Calculated properties

[HSE06] wurtzite beryllium oxide, beryllium-site vacancy (VBe): trap level E_t − E_v (0/-) = 1.82 eV, trap depth E_c − E_t (0/-) = 7.75 eV, trap level E_t − E_v (-/2-) = 2.37 eV, trap depth E_c − E_t (-/2-) = 7.21 eV
[HSE06] tetragonal ordered Ga0.5Al0.5P in I-42d, phosphorus-site vacancy (VP) (remark: further charges may be stable): trap level E_t − E_v (3+/+) = 0.34 eV, trap depth E_c − E_t (3+/+) = 1.95 eV, trap level E_t − E_v (+/-) = 1.47 eV, trap depth E_c − E_t (+/-) = 0.81 eV